First-principles data

Formula	Space group	Theory	Result
Ba2Sc2O5	C2/c	r2SCAN	hole mass (at 5° from [10−1]) 1.6 m_e; hole mass (at 3° from [101]) 5.1 m_e; hole mass (along b) 21 m_e
C3H6O2	Pnma, orthorhombic	r²SCAN+rVV10	hole mass (along c) 2.1 m_e; hole mass (along a) 15 m_e; hole mass (along b) 25 m_e
CaHf7O15	P-1, triclinic	r2SCAN	hole mass (at 13° from [1−11]) 1.4 m_e; hole mass (at 27° from a) 4.8 m_e; hole mass (at 26° from the normal to the ac plane) 7.7 m_e
kagome-staircase nickel orthovanadate	-	r²SCAN+U	hole mass (along a) 2.5 m_e; hole mass (along c) 4.2 m_e; hole mass (along b) 13 m_e
Mn5Si2O10	P2_1/c, monoclinic	r²SCAN+U	hole mass (along b) 5.3 m_e; hole mass (along c) 8.9 m_e; hole mass (normal to the bc plane) 48 m_e
SrZnO2	P3121	r2SCAN	hole mass (in the ab plane) 4.7 m_e; hole mass (along c) 4.9 m_e
Cs2CeO3	Cmc2_1, orthorhombic	r2SCAN	hole mass (along c) 3.2 m_e; hole mass (along a) 10 m_e; hole mass (along b) 12 m_e
Nd3Si2S8Br	C2/c, monoclinic	r2SCAN	hole mass (at 2° from a) 1.2 m_e; hole mass (along b) 2.8 m_e; hole mass (at 2° from the normal to the ab plane) 5.0 m_e
Na2TiCl4	Pbam, orthorhombic	r²SCAN+U	hole mass (along c) 13 m_e; hole mass (along b) 16 m_e; hole mass (along a) 19 m_e
PaNI	R-3m, rhombohedral	r²SCAN+rVV10	hole mass (in the ab plane) 6.8 m_e
CoPaTe2	R3m	r²SCAN+rVV10	hole mass (in the ab plane) 5.8 m_e; hole mass (along c) 24 m_e
LiPuBr5	C2/c	r²SCAN+rVV10	hole mass (at 13° from a) 2.0 m_e; hole mass (along b) 5.2 m_e; hole mass (at 13° from the normal to the ab plane) 21 m_e
K2PdICl3	Amm2	r²SCAN+rVV10	hole mass (along a) 0.51 m_e; hole mass (along c) 39 m_e
SrAcAsSe	R3m, rhombohedral	r²SCAN+rVV10	hole mass (in the ab plane) 0.81 m_e; hole mass (along c) 1.0 m_e
Co2Mn3S8	C2/m	r2SCAN	hole mass (at 2° from a) 1.1 m_e; hole mass (along b) 2.2 m_e; hole mass (at 2° from the normal to the ab plane) 6.1 m_e
Tl3MoBr2Cl6	P-1, triclinic	r²SCAN+U+rVV10	hole mass (at 2° from c) 0.91 m_e; hole mass (at 3° from the normal to the bc plane) 28 m_e
Ac2P3N7	C2/c	r2SCAN	hole mass (at 7° from [101]) 1.2 m_e; hole mass (along b) 3.6 m_e; hole mass (at 7° from [10−1]) 4.9 m_e
C12H19Ga	P-1, triclinic	r²SCAN+rVV10	hole mass (at 4° from b) 6.8 m_e; hole mass (at 4° from the normal to the bc plane) 13 m_e; hole mass (at 3° from c) 26 m_e
Ba2CmTaO6	R-3	r2SCAN	hole mass (in the ab plane) 8.1 m_e; hole mass (along c) 4.7 m_e
strontium stannate	P2_1/m, monoclinic	r2SCAN	hole mass (along b) 1.8 m_e; hole mass (at 7° from a) 3.4 m_e; hole mass (at 7° from the normal to the ab plane) 7.1 m_e
osarsite (OsAsS)	P21/c	r2SCAN	hole mass (along b) 0.67 m_e; hole mass (at 9° from a) 1.4 m_e; hole mass (at 9° from the normal to the ab plane) 2.7 m_e
CaSeBr	C2/m, monoclinic	r²SCAN+rVV10	hole mass (along c) 0.53 m_e; hole mass (normal to the bc plane) 1.9 m_e
CsLaHgS3	Cmcm, orthorhombic	r²SCAN+rVV10	hole mass (along b) 1.6 m_e; hole mass (along a) 2.5 m_e; hole mass (along c) 3.6 m_e
C16H10AgClN2O4	Pc, monoclinic	r²SCAN+rVV10	hole mass (along c) 2.0 m_e
La2ScVO6	P2_1/c, monoclinic	r²SCAN+U	hole mass (at 2° from the normal to the ab plane) 11 m_e; hole mass (at 2° from a) 16 m_e; hole mass (along b) 20 m_e
α-lithium nitridovanadate	-	r2SCAN	hole mass (in the ab plane) 1.0 m_e; hole mass (along c) 2.7 m_e
CsInNpCl6	P312, trigonal	r²SCAN+rVV10	hole mass (in the ab plane) 4.2 m_e; hole mass (along c) 4.5 m_e
LaCuMgFeO6	Pc, monoclinic	r²SCAN+U	hole mass (at 23° from [101]) 1.4 m_e; hole mass (along b) 2.6 m_e; hole mass (at 14° from [10−1]) 12 m_e
Rb3ErSc2Se6	C2/m	r²SCAN+rVV10	hole mass (along a) 0.46 m_e; hole mass (along b) 0.46 m_e; hole mass (normal to the ab plane) 3.9 m_e
IrPSe	Pmn2_1, orthorhombic	r2SCAN	hole mass (along b) 0.25 m_e; hole mass (along a) 0.35 m_e; hole mass (along c) 0.86 m_e
SrCuAlSe3	P2_1/m, monoclinic	r2SCAN	hole mass (along b) 0.32 m_e; hole mass (at 12° from the normal to the bc plane) 4.3 m_e; hole mass (at 12° from c) 16 m_e
La2MnO2Se2	Cmc2_1, orthorhombic	r2SCAN	hole mass (along b) 2.2 m_e; hole mass (along a) 2.5 m_e